First-principles data

wurtzite GaN [P63mc], Cd on Ga's site next to Sc on Ga's site, charge 0, spin 1/2, about Cs symmetry, nucleus: Ga with 4 N at 1.93 to 1.95 Å, 1.95 Å from the atom with the most spin, mean of 2 alike
functional: r2SCAN on HSE06 geometries
remark: the isotropic part lacks core polarization; in a test radical the isotropic part was over 25% off the all-electron value
isotropic hf interaction constant a of ⁶⁹Ga: -73.3 MHz
anisotropic part (A∥ − a_iso)/2 of the ⁶⁹Ga hyperfine interaction: 1.65 MHz

monoclinic gallium(III) oxide, Li-on-Ga substitution, charge 0, spin 1, on the Ga site with 4 O at a mean 1.84 Å, about C1 symmetry, nucleus: Ga with 6 O at 1.93 to 2.06 Å, 2.02 Å from the atom with the most spin, mean of 2 alike
functional: DD-PBE0 on HSE06 geometries
remark: the isotropic part lacks core polarization
isotropic hf interaction constant a of ⁶⁹Ga: -32.2 MHz
anisotropic part (A∥ − a_iso)/2 of the ⁶⁹Ga hyperfine interaction: -0.41 MHz